Calculated properties

| compound | symmetry | system | method | remark | isotropic part of the ¹⁷O hyperfine tensor [MHz] | A_dip(¹⁷O) (A∥ = A_iso + 2A_dip) [MHz] | ¹⁷O NQCC [MHz] | Voronoi atomic spin population ρ [electrons] |
|---|---|---|---|---|---|---|---|---|
| monoclinic HfO2 | No. 14 | Ba-Nb pair (Ba_Hf–Nb_Hf), charge 0, spin 1/2, about C1 symmetry, nucleus: O with 3 Hf at 2.05 to 2.12 Å, 2.66 Å from the atom with the most spin | DD-PBE0 on HSE06 geometries | this charge is never the stable one | -5.94 | -4.11 | -0.67 | 0.023 |